DFT results

| Compound | Space group | Case | Theory | Remark | Computed band gap of the perfect crystal [eV] |
|---|---|---|---|---|---|
| Si | Fd3̄m | hexagonal stacking inclusion, four layers thick, on (111), both interfaces combined, period 50 Å | HSE06 on r²SCAN geometries | not checked against measurements | 1.139 |